Computed values

Crystal	Space group	Case	Functional	Remark	Result	observed
spinel magnesium orthogermanate	-	-	r²SCAN	-	mean electronic relative permittivity 3.168; long-wavelength refractive index (mean over directions) 1.780; birefringence (extraordinary less ordinary index) 0.000	refractive index 1.768 (spinel, at 589 nm)
Hg2SbI2	P-1, triclinic	-	r²SCAN+D3(BJ)-ATM	-	formation energy -0.40 eV/atom	-
GaAl6As7	R3m, rhombohedral	-	PET-OMat-S (machine-learned potential)	-	shear modulus (Hill average) 39.55 GPa; Young's modulus (Hill average) 98.85 GPa; elastic constant C11 125.6 GPa; elastic constant C12 40.28 GPa; elastic constant C13 31.70 GPa; elastic constant C33 133.6 GPa	-
Na2PbGeSe4	Cm, monoclinic	(010) in-plane biaxial strain of +0.75%	SevenNet-l3i5 (machine-learned potential)	without LO-TO splitting	highest zone-center phonon 255 cm-1	-
Ti2Mo2Se5Te3	P3m1, trigonal	(0001) in-plane biaxial strain of +2%	r²SCAN+rVV10	-	strain normal to the (0001) plane -1.053 %	-
MoRh	P4/mmm	-	DFT-LDA	-	density of states within about 0.2 eV of the Fermi level 0.499 states/eV per atom; mean Fermi velocity 7.512 10⁵ m/s	-
Ga2B2AsP3	Pm, monoclinic	-	r²SCAN	-	lowest optical phonon at the zone centre (negative if imaginary) 86.77 cm⁻¹	-
half-Heusler MgPtSn	-	-	GGA-PBEsol	without LO-TO splitting	highest zone-center phonon 242 cm-1	-
Cs5ClI4	Immm, orthorhombic	using the Rb5ClI4 cell parameters	GGA-PBEsol	without LO-TO splitting	highest zone-center phonon 141 cm-1	-
Cd3SSe2	P31m	-	r²SCAN0	-	calculated band gap 2.62 eV	-
CdGeTeO6	P312, trigonal	-	SevenNet-l3i5 (machine-learned potential)	-	lowest optical phonon at the zone centre (negative if imaginary) 111.3 cm⁻¹	-
In5GaN6	C222, orthorhombic	-	r²SCAN	-	lowest optical phonon at the zone centre (negative if imaginary) 106.9 cm⁻¹; mean lattice thermal conductivity at 300 K 62.31 W/(m K); mean lattice thermal conductivity at 300 K with a single isotope of each element 63.19 W/(m K)	-